Computed values

## tetragonal Y5PtSe4 (I4/mmm, no. 139), (1 0 0)-oriented surface, 8.0 Å thick film
r2SCAN+D3(BJ) results
electronic DOS in a window of about ±0.2 eV centered on the Fermi energy: 0.590 states/eV per atom